Within mBJ, ordered Sn0.5Si0.5O2 (space group F-43m, #216) (remark: doubtful) is found to have a reciprocal of the direction-averaged inverse hole effective mass of 3.323 m0.